Calculations on a neutral H interstitial in Mg2TaPd9 (space group P4/mmm) (24-atom cell, from the pure elements) with PET-OMAD-S (machine-learned potential) yield a formation energy of -0.73 eV.